First-principles data

Ag2MnSe3 (space group C2/c) was studied in r²SCAN, where its Ag 4d PDOS at EF (states/eV/Ag atom) equals 0.16, its Mn 3d PDOS at EF (states/eV/Mn atom) equals 0.28 and its Se 4p PDOS at EF (states/eV/Se atom) equals 0.52.
Within r²SCAN, orthorhombic Zr2PdAu (space group Pmc21) is found to have a Zr 4d PDOS at EF (states/eV/Zr atom) of 1.27, a Pd 4d PDOS at EF (states/eV/Pd atom) of 0.23 and an Au 5d PDOS at EF (states/eV/Au atom) of 0.14.
Within r²SCAN, tetragonal Pt3AuZn8 (space group I4/mmm) is found to have a Pt 5d PDOS at EF (states/eV/Pt atom) of 0.15, an Au 5d PDOS at EF (states/eV/Au atom) of 0.043 and a Zn 3d PDOS at EF (states/eV/Zn atom) of 0.008.
orthorhombic Nb2Cr4Si5 (space group Ibam) was studied in r²SCAN, where its Nb 4d PDOS at EF (states/eV/Nb atom) equals 0.75, its Cr 3d PDOS at EF (states/eV/Cr atom) equals 0.91 and its Si 3p PDOS at EF (states/eV/Si atom) equals 0.077.